Calculated properties

Crystal & Symmetry & System & Method & Remark & Result \\
\hline
Hf$_{3}$TiS$_{2}$Se$_{6}$ & P3m1 & Sb incorporated on the Se sublattice (site 4 of 6), 1 in 18 & r2SCAN+D3(BJ) & - & a-axis lattice constant 3.668 Å; c 24.38 Å; mean dopant–neighbour distance over the 3 closest atoms 2.887 Å; change in average atomic volume -0.096 % \\
Au$_{2}$Zn$_{2}$Al intermetallic & Cmc2$_{1}$ & - & DFT-HSE06 & - & density of states within about 0.2 eV of the Fermi energy 0.178 states/eV per atom \\
Ta2W & P-3m1 & - & DFT-r2SCAN & - & cell volume per atom 17.2 Å³ per atom \\
AuGaSe$_{2}$ (gold gallium selenide) & P4$_{2}$/m & - & DFT (LDA) & doubtful: it includes the strain energy of another functional's geometry & formation energy -0.22 eV per atom \\
CdHgZn$_{2}$S$_{4}$ (cadmium mercury zinc sulfide) & I$\bar{4}$ & - & rMS-RPBEl & - & hole effective mass m$_{h}$* harmonically averaged over directions 0.312 m0 \\
Cr2PdTe6 & P-31m & sheet, 2 layers & r2SCAN+rVV10 & - & average nearest-neighbor distance 2.695 Å; thickness t measured between outermost atomic centres 9.113 Å; average spacing between adjacent layers 6.012 Å \\
Ta$_{2}$W$_{2}$S$_{7}$Te & P3m1 & neutral S monovacancy (site 5 of 7), 36-atom cell & SCAN+rVV10 & - & density of states within about 0.4 eV of the Fermi energy 0.304 states/eV per atom \\
Sr$_{2}$CuO$_{2}$Br & R$\bar{3}$m & I incorporated on the Br sublattice, 1 in 4 & r2SCAN+D3(BJ)-ATM & - & substitution energy E$_{sub}$ 0.83 eV \\
NbWMo$_{2}$Te$_{8}$ (niobium tungsten molybdenum telluride) & P$\bar{6}$m2 & - & HSEsol & - & density of states within about 0.4 eV of the Fermi energy 0.239 states/eV per atom \\
EuCl2 & Pnma & - & PBEsol+SOC & - & largest atomic spin magnetic moment 6.648 Bohr magnetons; largest magnitude of the atomic orbital moment μ$_{L}$ 0.035 Bohr magnetons \\
half-Heusler ZrPdGe & - & - & DFT (LDA) & - & refractive index difference n$_{e}$ − n$_{o}$ 0.000 \\
Cu$_{2}$GeS$_{3}$ & Imm2 & Sn incorporated on the Ge sublattice, 1 in 5 & DFT-r2SCAN & - & a-axis lattice constant 3.774 Å; length of lattice vector b 11.18 Å; c 5.297 Å; mean dopant–neighbour distance over the 4 closest atoms 2.453 Å; change in average atomic volume 1.773 % \\
Mg3CrN4 & Pmn21 & C substituting for N (site 2 of 3), 1 in 16 & DFT-HSE06 & - & substitution energy E$_{sub}$ 3.99 eV \\
Pt2CuAl & P4/mmm & Li substituting for Al, 25% Li & DFT-r2SCAN & - & a-axis lattice constant 3.963 Å; c 3.475 Å; mean dopant–neighbour distance over the 12 closest atoms 2.694 Å; change in average atomic volume -0.736 % \\
YCd$_{2}$SbO$_{6}$ & R3 & - & DD-r2SCANH & - & computed largest eigenvalue gap in the neighborhood of the Fermi level 4.520 eV; computed highest occupied to lowest unoccupied eigenvalue gap 4.520 eV \\
TaTiSi$_{3}$C$_{5}$ & Cm & - & optB88-vdW & - & density of states within about 0.4 eV of the Fermi energy 0.224 states/eV per atom \\
Y$_{6}$RuSb$_{2}$ (yttrium ruthenium antimonide) & P$\bar{6}$2m & (10$\bar{1}$0) face, 21.1 Å film & WC & - & workfunction 2.40 eV \\
MnFe14Zn & Cmmm & - & DFT-PBEsol & - & density of states within about 0.4 eV of the Fermi energy 0.998 states/eV per atom; spin polarization P close to the Fermi level 29.41 %; largest atomic spin magnetic moment 2.227 Bohr magnetons \\
V$_{2}$CuGa intermetallic & P2$_{1}$/m & (001) face, 8.3 Å film & HISS & - & density of states within about 0.2 eV of the Fermi energy 0.634 states/eV per atom \\
CuHfNS & R-3m & As substituting for S, 1 in 8 & DFT-HSE06 & - & substitution energy E$_{sub}$ 2.08 eV \\
Pd5In2Ge & Pbam & (100) surface, 5.6 Å film & DFT-HSE06 & - & workfunction 4.53 eV \\
PtCu$_{4}$ intermetallic & I4/m & (001) face, 7.4 Å film & r2SCAN+SOC & doubtful: the k-mesh, or the interpolation on it, may be too coarse & workfunction 4.80 eV \\
Li$_{3}$Ta$_{3}$O$_{8}$N & P1 & middle pair & DFT-HSE06 & - & a-axis lattice constant 6.214 Å; length of lattice vector b 7.966 Å; c 8.278 Å; shortest N–N distance 3.292 Å \\
YPt$_{6}$Ga intermetallic & P4/mmm & Pd incorporated on the Pt sublattice (next to 2 Ga, 8 Pt and 2 Y), 1 in 24 & DFT-r2SCAN & - & a-axis lattice constant 4.041 Å; c 7.877 Å; mean dopant–neighbour distance over the 12 closest atoms 2.836 Å; change in average atomic volume -0.020 % \\
AgCu$_{2}$Al$_{2}$ intermetallic & P4/mbm & (100) face, 3.6 Å film & DFT-HSE06 & - & computed electronic band gap 0.00 eV \\
Ca$_{2}$Hf$_{2}$Ge$_{2}$O$_{9}$Cl & P1 & far pair & rev-vdW-DF2 & doubtful: it includes the strain energy of another functional's geometry & pair association energy (negative favors association) -2.324 eV \\
Ta$_{4}$InSe$_{4}$S$_{4}$ & F$\bar{4}$3m & (001) face, 15.6 Å film & DFT-PBEsol & - & density of states within about 0.2 eV of the Fermi energy 0.369 states/eV per atom \\
SrRhAs & P63/mmc & - & PET-OMat-S (machine-learned potential) & - & bulk modulus B 67 GPa \\
Y$_{2}$ScIn$_{3}$Se$_{6}$ (yttrium scandium indium selenide) & C2/m & (010) face, 12.0 Å film & DFT (LDA) & - & electron affinity χ 3.36 eV \\
K$_{2}$MgH$_{4}$ (potassium magnesium hydride) & I4/mmm & (100) face, 10.0 Å film & DFT-PBEsol & - & ionization potential 3.64 eV \\
Ti5Cu3 & P4/mmm & neutral Cu vacancy (site 1 of 2), 32-atom cell & DFT-r2SCAN & - & density of states within about 0.4 eV of the Fermi energy 0.901 states/eV per atom \\
Rb$_{2}$P$_{3}$ (rubidium phosphide) & Fmmm & neutral P monovacancy (site 2 of 2), 30-atom cell & DFT-HSE06 & - & computed highest occupied to lowest unoccupied eigenvalue gap 0.645 eV; total spin moment m$_{s}$ of the cell 1 Bohr magnetons; largest atomic spin magnetic moment 0.191 Bohr magnetons \\